DFT results

formula & method & remark & adsorbate binding energy (negative = attractive) [eV] & energy of formation from Ir(s), HF(g) and H$_{2}$(g) [eV] \\
\hline
IrF$_{3}$* on Ir(211) & rev-vdW-DF2 & this method missed its lab check; some starts fell apart, so it may be short-lived & -4.56 & 0.98 \\